{"formula": "zirconium silicide (Zr₂Si)", "sg": "No. 140", "case": "Zr–Si vacancy pair", "xc": "r2SCAN", "remark": "this method missed its lab check on diffusion in compounds; its lowest form is 2 × Si vacancy plus Si on Zr's site; uses lower magnetic states in which it wasn't relaxed", "E_TS for migration along [001], with the unreconstructed defect as the energy zero [eV]": 0.91}